Simulation summary

fluorinated hexagonal wurtzite (P6_3mc) ZnO(10-10) with 11.9 F/nm², ligand transfer F* + SiCl4 → Cl* + SiFCl3, which hands Cl to a top Zn atom (originally bonded to 4 F and 1 O; already with 1 Cl in place of as many F), periodic surface cell, 1.34 nm² in area by transition-state theory on HSE06-D3(BJ)//r²SCAN+rVV10 (remark: r2SCAN+rVV10 missed its lab check on barriers; the surface is metastable, as it has a lower form) -> log10 of the rate of passing over the activation barrier in s⁻¹ per available site, gas reactant at 1 Torr, 150 °C -0.4, log10 of the rate of passing over the activation barrier in s⁻¹ per available site, gas reactant at 1 Torr, 250 °C -0.2, log10 of the rate of passing over the activation barrier in s⁻¹ per available site, gas reactant at 1 Torr, 350 °C 0.0, log10 of the surface reaction rate constant in s⁻¹ at 150 °C, from the adsorbed state 4.5, log10 of the surface reaction rate constant in s⁻¹ at 250 °C, from the adsorbed state 5.9, log10 of the surface reaction rate constant in s⁻¹ at 350 °C, from the adsorbed state 6.8
WCl5 on amorphous Si3N4 bearing NH2 and NH at 4.3 and 4.3 per nm², respectively, adsorbed without dissociation, 0.86/nm² by rev-vdW-DF2//r²SCAN+rVV10 (remark: not checked against measurements; one small patch, and a learned potential made the glass; the surface is metastable, as it has a lower form; a bond of the surface opens) -> adsorption energy (negative if bound) -2.07 eV
gas-phase DEA pathway from Si2H3 to the fragment anion SiH⁻ and its neutral counterpart SiH2, parent molecule: disilenyl radical by PBE0-D3(BJ)//ωB97X-D3(BJ) (remark: not checked against measurements) -> Eth (thermochemical, 0 K) 1.33 eV
shorted TiN/PbTiO3/TiN ferroelectric capacitor (tetragonal P4mm film, all layers (001)-oriented), 17 cation planes thick, ending in TiO2, rock-salt TiN strained to fit the film, abrupt single-domain model by r²SCAN+rVV10 (remark: not checked against measurements; the electrode is strained by up to 8.1%; carriers spilled into the film in r2SCAN+rVV10, so barriers and fields reflect a pinned band edge, not the interface) -> out-of-plane polarisation at the film centre normalised to the bulk value 87 %
amorphous In-Ga-Zn oxide (In:Ga:Zn = 1:1:4), Zn atom (bonded to 4 O at 1.88 to 2.04 Å), defect-free, quenched sample 2 by LAK on r²SCAN geometries (remark: such values missed their lab check; a learned potential made the glass) -> nuclear quadrupole coupling constant C_Q of ⁶⁷Zn 32.5 MHz
bond scission of adsorbed NH2N that gives NH2* and N* on iridium (111) by RPBE//rev-vdW-DF2 (remark: not checked against measurements) -> ΔE of reaction with adsorbates at infinite separation -0.88 eV
gas-phase reaction InCl(OH)⁻ → In(OH)⁻ + Cl by ωB97M-V//ωB97X-D3(BJ) (remark: not checked against measurements) -> fragmentation energy at 0 K 4.91 eV
TiO2 anatase, (101)-oriented film under +3% biaxial strain, space group C2/m, axes of the ideal anatase cell, single domain, 0 K, constant strain by PBEsol (remark: the same calculation in r2SCAN+rVV10 missed its lab check) -> avg. static dielectric constant κ 84.6, out-of-plane static dielectric constant 46.7, static dielectric constant along a 51.3, static dielectric constant along b 173, static dielectric constant along c 30.0
P21/c monoclinic phase of Hf0.5Zr0.5O2 with Er dopants at 6.25% of cation sites and charge-neutralizing O vacancies at 1.56% of sites, εxx = εyy = +2% referred to the polar phase's (111) plane, this phase's own lowest-energy orientation, one SQS realization, Hf15Zr15Er2O63 by r²SCAN+rVV10 -> unit-cell volume per cation site 33.91 Å³, mean biaxial stress (tension positive) -2.7 GPa
bond scission in adsorbed CH3O yielding HCHO* + H* on the Si/Ti-terminated (131) plane of the C54 polymorph of TiSi2 (Miller indices for a < b < c) by rev-vdW-DF2 (remark: this method missed its lab check; the surface itself rearranges; the barrier may be too low, as DFT didn't follow the whole path) -> energy barrier for the surface reaction from the adsorbed initial state 1.39 eV
gaseous YCl2(NHMe), name: dichloro(methylamido)yttrium by ωB97X-D3(BJ) -> Y partial atomic charge (Hirshfeld) 0.87 e, Hirshfeld (stockholder) charge of each Cl atom -0.33 e, Hirshfeld charge on the methylamido ligand -0.22 e
MFM capacitor of tetragonal (P4mm) BaTiO3 (001) with its Co-terminated CoAl(001) top and bottom electrodes shorted, 16 cation planes thick, ending in TiO2 below and BaO above, CsCl-type CoAl strained to fit the film, abrupt single-domain model, polarized toward the top interface, planes counted from the interface that the polarization points away from by r²SCAN+rVV10 (remark: not checked against measurements) -> DOS(EF) of cation plane 13 0.048 per eV per cation, DOS(EF) of cation plane 14 0.0020 per eV per cation, DOS(EF) of cation plane 15 0.26 per eV per cation, DOS(EF) of cation plane 16 0.021 per eV per cation
Ta(NH)Cl* → Ta(NH)* + Cl* on the N-terminated ε-TaN(10-11) surface by harmonic transition-state theory on r²SCAN+rVV10//rev-vdW-DF2 (remark: the same calculation in rev-vdW-DF2 missed its lab check on barriers) -> log10 k_fwd (s⁻¹) at 200 °C 5.3, log10 k_fwd (s⁻¹) at 300 °C 6.5, log10 k_fwd (s⁻¹) at 400 °C 7.4, log10 of the reverse rate constant in s⁻¹ at 300 °C, per site at unit coverages 9.5
amorphous In-Ga-Zn oxide (In:Ga:Zn = 2:1:1), O atom (bonded to 3 In and 1 Ga; 2.50 Å from the defect) at interstitial H (charge +1; as a hydroxyl; nearest metals In at 2.6 Å, In at 2.8 Å, Ga at 2.8 Å, In at 2.9 Å and Ga at 3.1 Å) by r2SCAN (remark: not checked against measurements; a learned potential made the glass; without the cell's charged background, about 0.2 eV higher per unit of positive charge; with the core hole its sign may differ) -> O 1s binding energy shift without final-state effects, relative to the O average in the defect-free film 0.33 eV, initial-state oxygen 1s core-electron binding energy minus that of the same atom without the defect 0.24 eV
C on Si's site near the interface of SiO2 on 4H-SiC(1-100), 1.1 Å into the 4H-SiC from interface 1, at a site bonded to 3 C + 1 O by HSE06 (remark: one site in one model; a metastable level; includes a wider rearrangement of the stack; its rebonding leaves an atom further out short of a bond; this method missed its lab check; includes rebonding) -> vertical transition level for charge +2 to +1 above the VBM of 4H-SiC 1.74 eV, structural relaxation energy after vertical charging, q = +2 to q = +1 1.55 eV, configuration coordinate displacement ΔQ for the +2/+1 transition 11.7 amu^½ Å
the reactant complex of the gas-phase protolysis Al(CH3CH(CH3)O)(CH3)2 + HCOOH → Al(HCOO)(CH3)2 + CH3CH(CH3)OH, singlet by ωB97X-D3(BJ) -> r(H–O) for the bond made in the reaction 2.06 Å, MBO of the H–O bond that forms in the reaction 0.04
amorphous InGaZnO4, Zn atom (bonded to 5 O; 3.07 Å from the defect) at interstitial H (charge +1; as a hydroxyl; nearest metals Zn at 2.3 Å, In at 2.5 Å, Zn at 2.6 Å, Ga at 2.6 Å and Zn at 2.8 Å) by r2SCAN (remark: such values missed their lab check; a learned potential made the glass; the sign means little, as η is near 1) -> nuclear quadrupole coupling constant C_Q of ⁶⁷Zn -17.0 MHz, quadrupole asymmetry parameter η 0.97
the gas-phase ion-pair formation e⁻ + InMeI → InMe⁺ + I⁻ + e⁻ by ωB97M-V//ωB97X-D3(BJ) (remark: not checked against measurements) -> Eth (thermochemical, 0 K) 6.07 eV
gas-phase reaction CuCl(vtms) → CuCl + SiMe3(vinyl), vtms: vinyltrimethylsilane by a collision-limit estimate on ωB97M(2)//PBE0-D3(BJ) (remark: not checked against measurements) -> log10(k∞,max/s⁻¹) at 200 °C -4.2, log10(k∞,max/s⁻¹) at 300 °C -0.3, log10(k∞,max/s⁻¹) at 400 °C 2.4
second transition state in the aqueous cleavage of the Si-O bond of Si(C2H5)(OH)2-OSiH3 (a cluster model of a low-k film or a silane's monolayer) by water, 3 further explicit waters, in pure water, associative path; at this point: Si-O breaks and H transfer by ωB97M-V/SMD//B3LYP-D4 -> WBI of the Si–O bond to the leaving group 0.39, IAO charge on the central Si atom 1.76 e, IAO atomic charge on the departing O atom -0.93 e
stack of α-In2Se3-type In2S3 (fourfold side down), α-In2Se3-type In2S3 (fourfold side down) and α-In2Se3-type In2S3 (fourfold side up) (bottom to top) in AbBcA BcCaB CbAaC stacking, stacking order: bottom → top, anions: uppercase by optB86b-vdW (remark: not checked against measurements; rough, as the gap is nearly or fully closed) -> areal binding energy per interlayer interface 19.86 meV/Å², electrostatic potential step Δφ across the slab (vacuum above minus below) -1033.0 mV, vertical 2D polarization (up is positive) -9.146 pC/m
CH3CH(CH3)CH3 on Al/Co-terminated CoAl(110) by optB88-vdW//rev-vdW-DF2 (remark: the same calculation in rev-vdW-DF2 missed its lab check on binding energies) -> free energy of adsorption with harmonic vibrational contributions at 200 °C and 10 Pa 0.57 eV, free energy of adsorption with harmonic vibrational contributions at 300 °C and 10 Pa 0.79 eV, free energy of adsorption with harmonic vibrational contributions at 400 °C and 10 Pa 1.02 eV
ZrO2 on Si(001) with an interfacial SiO2 layer, O atom (bonded to 3 Zr at 2.04 to 2.18 Å; 1.3 Å into the amorphous ZrO2 from the SiO2/ZrO2 interface nearest the channel's lower face) in a stack by HSE06 ΔSCF (remark: atoms' shifts narrowly missed their lab check; one small model of the interface; includes this model's interface dipole) -> O 1s core-level shift relative to the mean binding energy inside the amorphous SiO2 on the channel's top face -1.48 eV
Bi5HfLa3 in No. 193, geometry optimized at the r²SCAN level by HSE06 + Boltzmann transport with a constant mean free path (remark: not checked against measurements; without dispersion, so weakly bound layers or chains may lie too far apart) -> transverse orbital magnetoresistance ratio averaged over three axes for field times mean free path of 100 T nm 2.4 %, transverse orbital magnetoresistance ratio averaged over three axes for field times mean free path of 1000 T nm 39 %, orbital LMR at B × MFP = 100 T nm (mean of three axes) 1.6 %, orbital LMR at B × MFP = 1000 T nm (mean of three axes) 17 %
ordered Mg0.5Zn0.5O in No. 26, arsenic on the zinc site, ordered phase of the alloy by DD-RSH-CAM (remark: the host's gap may be too wide) -> (+3/+1) defect level above the top of the valence band 3.42 eV, (+3/+1) defect level below the bottom of the conduction band 2.31 eV
Cl-terminated Si(001)-(2×1) with one subsurface C atom directly below the reaction site, reaction SiH4(g) + Cl* → H* + SiH3Cl(g) (exchange with a surface group; the two bonds swap partners) at a surface Si atom, slab model with a 2.36 nm² lateral cell by ωB97M-V//r²SCAN+rVV10 (remark: not checked against measurements) -> activation barrier relative to the adsorbed state 1.55 eV, relative energy of the transition state (zero = separated reactants) 1.39 eV, Ea,rev (from adsorbed products) 1.68 eV, effective energy barrier including the desorption step (largest climb from any state to any later state) 1.55 eV
PdBi2O4 in No. 108, geometry optimized at the r²SCAN level by r²SCAN + Boltzmann transport with a constant mean free path (remark: this method missed its lab check; it has a gap, or nearly one, in some functional, so may be no metal) -> apparent carrier density 1/(e·abs(⟨RH⟩)) at 295 K 0.529 ×10²² cm⁻³, Hall mobility μH at 295 K per nanometer of mean free path 1.68 cm2/V·s
second transition state of water attack on the SiGe model cluster SiH2(OH)-GeH3 in aqueous solution (Si–Ge cleavage pathway), 3 further explicit waters, in pure water, associative path; at this point: Si-Ge breaks by ωB97M-V/SMD//B3LYP-D4 -> WBI of the Si–Ge bond to the leaving group 0.45, IAO charge on the central Si atom 1.21 e, IAO atomic charge on the departing Ge atom -0.23 e
amorphous carbon-doped silicon oxide (SiCOH) with a methyl/Si molar ratio of two thirds (represented by Si27C18O45H54), reaction Si-O + HCl → Si-Cl + H-O of one molecule with one Si-O bond, for one representative 1.62 Å Si–O bond, attacked Si coordinated by 3 O and 1 C, leaving O by 2 Si, Si–O–Si angle 150° by PBE0-D3(BJ) on r²SCAN+rVV10 geometries (remark: the glass is a bond-switching model) -> theoretical Γ-point band gap of the cell before the molecule is introduced 7.91 eV, theoretical band gap Eg of the simulation cell (Γ point, pre-reactive complex) 7.94 eV, theoretical Eg (Γ point, TS) 7.46 eV, theoretical zone-centre energy gap of the cell at the product geometry 7.86 eV
one Ne atom on free-standing graphene with a divacancy, physically adsorbed by r²SCAN+rVV10 -> absolute height relative to the sheet midplane 2.77 Å, distance to the centre of the defect measured parallel to the sheet 0.03 Å, net atomic charge of Ne from Bader analysis -0.01 e, closest Ne···C contact distance between guest and sheet 3.27 Å, largest shift in position of a sheet atom 0.00 Å, total spin moment Ms 0.00 μ_B
gas-phase protolysis SiH3N(CH3)2 + CH3OH → SiH2(N(CH3)2)(OCH3) + H2 by transition-state theory with Eckart tunneling on PBE0-D3(BJ)//ωB97X-D3(BJ) (remark: the same calculation in ωB97M-V missed its lab check on rates) -> log10 of the high-pressure-limit rate constant (cm³ molecule⁻¹ s⁻¹) at 100 °C -29.1, log10 of the high-pressure-limit rate constant (cm³ molecule⁻¹ s⁻¹) at 200 °C -26.2, log10 of the high-pressure-limit rate constant (cm³ molecule⁻¹ s⁻¹) at 300 °C -24.2, log10 of the high-pressure-limit rate constant (cm³ molecule⁻¹ s⁻¹) at 400 °C -22.8
MoSi2 in No. 139, tungsten diffusion by exchange with a vacancy, substitutional on the Mo site, paired with V_Mo by PBEsol on r²SCAN geometries (remark: the same calculation in r2SCAN missed its lab check; may not be converged with the cell's size; a structure wasn't relaxed in its final electronic state) -> activation energy of diffusion at a fixed vacancy concentration 6.61 eV